At the r²SCAN+rVV10 level, Mg2BiI (space group P3m1) shows a mean atomic volume of 31.8 Å3/atom.
According to r2SCAN, Er2OsPd (space group Fm-3m) has a compression modulus of 128 GPa.
According to r2SCAN, Sr4La2Bi2Mg3NiTa4O24 (space group P-1) has a largest local moment of 1.66 μ_B, a saturation magnetisation μ_0M_s of 0.00 T and an energetic preference for ferromagnetism over the lowest-lying alternative ordering of -13 meV per magnetic atom.
According to r²SCAN+D4, Al(NH3)PO4 (space group P3) has a ΔH_f of -1.86 eV per atom.